Simulation summary

We ran hybrid DFT (HSE06) on a sheet of ordered In0.5Ga0.5S (biaxial strain ε∥ = +1%) and found that its computed lowest direct bandgap is 2.966 eV.
When trigonal CrMoN2 (P-3m1) (at p = 8 GPa) is calculated with DFT-PBE (remark: doubtful), the DOS near EF (about ±0.2 eV) is 0.658 states/eV per atom and the average Fermi velocity is 4.499 10⁵ m/s.
When orthorhombic ordered Cd0.75Zn0.25S0.75Se0.25 (Ima2) is calculated with DFT-PBEsol, the hole eff. mass (directional harmonic avg.) is 0.278 m_e and the total energy with respect to the R3m-ordered phase is 0.946 meV per atom.
Experimentally, Cd (P63/mmc) has a bulk modulus of 44.8 GPa (isothermal, piston-cylinder compression). When fcc cadmium is calculated with DFT-PBE, the B0 is 48 GPa.
We ran r2SCAN+D3(BJ) on rhombohedral BiAlSb2Te6 (R3m) (+2.4% (0001) biaxial strain) and found that its out-of-plane strain normal to (0001) is -2.588 %.
When trigonal Ga2NP (P3m1) is calculated with DFT-PBE, the average volume per atom is 16.1 Å^3/atom.
We ran DFT-PBEsol on CaAgAs (P63/mmc) (remark: without LO-TO splitting) and found that its top zone-centre optical mode is 230 cm-1.
When luzonite-type In0.75Ga0.25As (P-43m) is calculated with DFT-PBE (remark: doubtful: it includes the strain energy of another functional's geometry), the enthalpy of formation is -0.25 eV per atom.